Computed values

* aqueous cleavage of the Ge-S bond of Ge(OH)3-SGeH3 (a cluster model of sulfur-passivated germanium) by water, pure water, 3 explicit water molecules added, via the associative pathway: r2SCAN-D4/SMD//B3LYP-D4 (remark: this method missed its lab check) effective activation Gibbs energy at 25 °C (maximum rise above the lowest preceding minimum, reactants included) 75.8 kJ/mol, base-10 logarithm of the per-bond Eyring rate (s⁻¹) in neat water at 25 °C -0.5
* initially bare Si0.5Ge0.5(100), with buckled dimers (p(2×2)), after adsorbing 8.2 Br per nm², in-plane supercell area: 1.23 nm2: r2SCAN+rVV10 (remark: a rebuilt layer, which a real surface needn't reach; one random arrangement of the alloy) average Bader charge on added Br atoms coordinated to 1 Si -0.67 e, ⟨d(Br–Si)⟩ for added Br bonded to 1 Si 2.211 Å
* dicobalt hexacarbonyl tert-butylacetylene adsorbed on bare monoclinic ZrO2(-111), coverage 0.75 per nm², reacted: 2 of its O on 1 Zr, 1 of its Co on 1 O, rearranged, and in the adsorbate 1 Co-C bond opened and 1 C-C and 1 Co-C bonds formed: RPBE-D3//r2SCAN+rVV10 (remark: not checked against measurements; other products may be lower) adsorption energy with surface reaction, referenced to the gas-phase molecule (exothermic negative) -1.21 eV
* HNMe2 adsorbed on Ir(111), with a quarter layer of O in fcc hollows (2×2), molecular adsorption, coverage 0.98 nm⁻²: r2SCAN+rVV10 (remark: not checked against measurements) ΔE_ads (negative means binding) -1.84 eV
* the reaction NH2* + O* → NH* + OH* on Si-terminated tetragonal WSi2(112): optB88-vdW//rev-vdW-DF2 (remark: the same calculation in rev-vdW-DF2 missed its lab check; the surface itself rearranges) activation energy Ea (reference: reactants adsorbed separately) 1.21 eV
* clean (0001) surface of ruthenium, MoCl5 adsorbed on a full inhibitor layer of acetic acid (bound by AcOH → C2H3O2* + ½ H2; 7.6 per nm²), 1.57 nm² periodic slab model: r2SCAN+rVV10 (remark: the adsorbed precursor is ionized, so this holds only at about one per cell) shortest molybdenum–carbon distance, from the molecule to an inhibitor 3.49 Å, Mo height of the precursor above the pristine layer's top heavy atom 3.4 Å, net Bader charge of the adsorbed molecule -0.75 e
* amorphous In-Ga-Zn oxide (In:Ga:Zn = 2:1:1), In atom (bonded to 5 O at 2.07 to 2.28 Å), defect-free, quenched sample 4: r²SCAN (remark: such values missed their lab check, which had only other elements; a learned potential made the glass) ¹¹⁵In NMR quadrupolar coupling parameter C_Q -194 MHz, EFG tensor asymmetry 0.55
* amorphous InZnO_x (In/Zn = 1/3), Zn atom (bonded to 4 O at 1.87 to 2.28 Å), pristine structure from quench run 4: r²SCAN (remark: such values missed their lab check; a learned potential made the glass) C_Q(⁶⁷Zn) 40.9 MHz, EFG tensor asymmetry 0.43
* a-Si3N4 with an areal density of 4.3 per nm² for NH2 and 4.3 per nm² for NH, reaction [C5H7O2]* + Ru(dmbd)(CO)3 → [C5H7O2]Ru(dmbd)(CO)2* + CO (Ru(dmbd)(CO)3 = tricarbonyl(2,3-dimethylbutadiene)ruthenium) at a full inhibitor layer of acetylacetone (enol) (bound by Hacac + NH2* → C5H7O2* + NH3; 3.4 per nm²), less one molecule per cell,, 1.16 nm² periodic slab model: ωB97M-V//r2SCAN+rVV10 (remark: not checked against measurements; an unconfirmed saddle; its edge-sharing tetrahedra may be unusually reactive; one patch of a glass that a learned potential made; the slab has a lower form) transition-state energy relative to the separated reactants 1.07 eV, reaction barrier from the adsorbed state 1.93 eV
* monoclinic (P21/c) Hf0.5Zr0.5O2 with Be on 3.12% of the cation sites and compensating vacancies on 1.56% of the O sites, clamped to the polar phase's (001) plane at +2% biaxial strain, in its own lowest orientation, one quasi-random Zr16Hf15BeO63 cell: r2SCAN+rVV10 (remark: not checked against measurements) calculated bandgap (counting any defect levels) 4.1 eV
* clean (100) surface of TiN, reaction Zr(NMe2)4 → Zr(NMe2)3* + NMe2* (Zr(NMe2)4 = tetrakis(dimethylamido)zirconium), 1.16 nm² periodic slab, gas held at 10 Pa: transition-state theory on optB88-vdW//r2SCAN+rVV10 (remark: r2SCAN+rVV10 missed its lab check on sticking probabilities; crowded by its periodic images; the product can fall back, so it assumes a further step that takes 1 s; with estimated vibrations) log10(r_net / s⁻¹) per site at 150 °C, competing reactions neglected -7.5, log10(r_net / s⁻¹) per site at 250 °C, competing reactions neglected -6.3, log10(r_net / s⁻¹) per site at 350 °C, competing reactions neglected -5.6, log10(r_net / s⁻¹) per site at 450 °C, competing reactions neglected -5.2
* phosphorus substituting for sulfur in a free-standing black-phosphorus-like puckered SnS monolayer: HSE06 (remark: a lower bound, as the guest's own compounds aren't counted; not checked against measurements) neutral formation energy, Sn-rich, with P from black P 1.18 eV, neutral formation energy, S-rich, with P from black P 2.00 eV
* amorphous phase of In-Ga-Zn-O with 1:2:1 cation stoichiometry, O atom (neighbours Ga at 1.83 Å (which has 4 O), Ga at 1.91 Å (3 O), Ga at 1.92 Å (4 O); 2.87 Å from the defect) at an O vacancy (charge +1; the missing O was bonded to 2 Ga and 1 Zn; nearest metals Ga at 1.6 Å, Zn at 2.6 Å, Ga at 2.7 Å, Ga at 2.9 Å and Ga at 3.1 Å): HSE06 on r2SCAN geometries (remark: a learned potential made the glass; this form is never the stable one in HSE06) Ns↑ − Ns↓ in the atom's PAW sphere 0.009 electrons, p-orbital spin population in the atom's PAW sphere 0.046 electrons
* SiH2I2 adsorbed on Si-terminated ZrSi2(021) (axes c < a < b): detailed balance with unit sticking on optB88-vdW//rev-vdW-DF2 (remark: the same calculation in rev-vdW-DF2 missed its lab check on binding energies; some starts fell apart, so it may be short-lived) log10(kd/s⁻¹) for desorption at 200 °C 9.5, log10(kd/s⁻¹) for desorption at 300 °C 10.7, log10(kd/s⁻¹) for desorption at 400 °C 11.5
* amorphous GaZnO_x (Ga/Zn = 2/1), O atom (bonded to 3 Ga at 1.81 to 1.90 Å), pristine structure from quench run 1: LAK on r2SCAN geometries (remark: such values missed their lab check; a learned potential made the glass) ¹⁷O NMR quadrupolar coupling parameter C_Q 5.63 MHz
* Mo(cyclo-CCHCHCHCH)(CH2CHCH2)(CO)2 adsorbed on the Mo(110) surface: r2SCAN+rVV10//rev-vdW-DF2 (remark: the same calculation in rev-vdW-DF2 missed its lab check) formation energy referenced to solid Mo and gas-phase CH4, H2O and H2 8.44 eV
* gaseous Zr(MeCp)⁻, anion of: (methylcyclopentadienyl)zirconium: ωB97M-V//ωB97X-D3(BJ) (remark: spin-contaminated) spin multiplicity of the ground state 3
* adlayer of acac on Al-terminated RuAl(100), 1.07 nm² cell, acac: acetylacetonate: r2SCAN+rVV10//rev-vdW-DF2 (remark: not checked against measurements; at best metastable in rev-vdW-DF2) mean energy of formation per adspecies at a surface density of 4.7 nm⁻², relative to CH4(g), H2O(g) and H2(g) 4.43 eV
* third transition state in the aqueous cleavage of the Si-O bond of SiF2-O in the ring SiF2O(SiH2O)4 (a cluster model of SiO2) by H3PO4, 3 further explicit waters, etchant at 1 mol/L, associative path; at this point: Si-O breaks: B3LYP-D4/C-PCM length of the Si–O bond to the leaving group 2.347 Å, imaginary frequency magnitude 135 1/cm
* amorphous In-Ga-Zn oxide (In:Ga:Zn = 1:1:4), O atom (bonded to 4 Zn; 2.95 Å from the defect) at interstitial H (charge -1; as a hydroxyl; nearest metals Zn at 2.5 Å, Zn at 2.5 Å, Zn at 2.5 Å, Zn at 2.6 Å and Zn at 3.1 Å): LAK on r2SCAN geometries (remark: such values missed their lab check; a learned potential made the glass; metals trap two of the electrons, and in HSE06 such forms are almost never as stable as charge +1; the sign means little, as η is near 1) ¹⁷O NMR quadrupolar coupling parameter C_Q 3.10 MHz
* CHC adlayer on the Si-terminated (10-11) surface of hexagonal MoSi2, periodic surface cell of 1.07 square nanometres: rev-vdW-DF2 (remark: lies above a mixture of thinner and denser layers in rev-vdW-DF2) Φ(θ = 5.6 nm⁻²) 3.97 eV, mean net charge per adsorbate from Bader analysis, coverage 5.6 per nm² -2.02 e
* hydroxylated m-HfO2(-111) with 2.3 terminal and 2.3 bridging OH groups per nm², reaction O-H* + AlMe3 → O-AlMe2* + CH4 (first ligand exchange), 1.31 nm² simulation cell: HSE06-D3(BJ)//r2SCAN+rVV10 (remark: not checked against measurements) pre-reaction adsorption energy, negative when bound -2.23 eV, reaction energy with both reactants and products at infinite separation -3.22 eV, reaction energy from separated reactants to separated products, best site found -3.39 eV, E_rxn with the gaseous product still adsorbed, relative to the separated reactants -3.35 eV, energy of desorption of the gaseous product 0.13 eV
* missing oxygen atom in amorphous In-Zn oxide with an In-to-Zn atomic ratio of 1:2, 156-atom supercell, sample 5: r2SCAN + transition-state theory (remark: a learned potential made the glass; not checked against measurements) lg(D / cm² s⁻¹) at 100 °C for q = +2 -15.3, lg(D / cm² s⁻¹) at 200 °C for q = +2 -12.4, lg(D / cm² s⁻¹) at 300 °C for q = +2 -10.6, lg(D / cm² s⁻¹) at 400 °C for q = +2 -9.3
* HexSH adsorbed on hydroxylated α-Al2O3(0001), with 15.3 bridging OH per nm², molecular adsorption, coverage 0.73 nm⁻²: HSE06-D3//r2SCAN+rVV10 (remark: not checked against measurements) ΔE_ads (negative means binding) -0.91 eV
* one Ne atom on free-standing graphene with a ten-atom hole (two fused rings) whose 8 rim atoms each carry one H, at the transition state for permeation: r2SCAN+rVV10 (remark: within the noise) 2nd highest harmonic normal-mode frequency of the guest with all host atoms fixed 31 1/cm, wavenumber of the imaginary mode along the path with the sheet atoms held in place 82 1/cm
* wurtzite aluminium nitride, C_Al defect, charge +2, spin 1/2, about Cs symmetry, nucleus: Al with 4 N at 1.87 to 1.90 Å, 1.9 Å from the atom with the most spin: r2SCAN on HSE06 geometries (remark: the isotropic part lacks core polarization) a_iso(²⁷Al) -25.9 MHz, axial hyperfine coupling constant b of ²⁷Al with A∥ = a + 2b 1.24 MHz
* reaction MoCp2* → Mo(Cp)* + (Cp)* on Si-terminated Mo3Si(110): optB88-vdW//rev-vdW-DF2 (remark: this method puts whole depositions too far uphill) energy of reaction with all species adsorbed separately -1.16 eV
* GaAs:Sn (F-43m, N_Sn = 3.4×10²⁰ cm⁻³, 1.56% of Ga sites), periodic dopants in charge state q = 0, undoped lattice parameters from r2SCAN, w/o SOC: TASK on r2SCAN geometries (remark: not checked against measurements; the Fermi level is uncertain; the sampled k-points may miss some valleys) penetration of the Fermi level into the conduction band 0.560 eV
* low-density a-InGaZnO4 model with ρ = 5.24 g·cm⁻³, O atom (bonded to 2 In and 1 Ga at 1.81 to 2.18 Å), pristine structure from quench run 4: LAK on r2SCAN geometries (remark: such values missed their lab check; a learned potential made the glass) ¹⁷O NMR quadrupolar coupling parameter C_Q 3.48 MHz
* clean (111) surface of copper, C6H6 adsorbed, 0.88 nm² periodic slab model: r2SCAN+rVV10 adsorption-induced dipole moment per cell, positive if its positive end points away from the surface 0.42 e Å, change in work function upon adsorption -0.85 eV, ΔZPE for adsorption 0.00 eV, adsorption entropy from harmonic vibrational frequencies at 250 °C and 1 bar -128 J/(mol K)
* inverse perovskite PbBa3O, relaxed using the r2SCAN functional: HSE06 (remark: without dispersion, so weakly bound layers or chains may lie too far apart; its Fermi surface is small, so slight doping could change this greatly; it has a gap, or nearly one, in some functional, so may be no metal) ρ₀λ product (constant mean free path approximation) 961 ×10⁻¹⁶ Ω m²
* complex of Fe_W and a nearby H adatom in unsupported monolayer 2H-WSe2: r2SCAN+rVV10 (remark: the same atoms are lower as another defect; a lower bound, as the guest's own compounds aren't counted; not checked against measurements) energy of formation of the uncharged defect in tungsten-rich conditions, with iron referred to body-centred cubic Fe and hydrogen to gaseous H2 3.02 eV, energy of formation of the uncharged defect in selenium-rich conditions, with iron referred to body-centred cubic Fe and hydrogen to gaseous H2 1.40 eV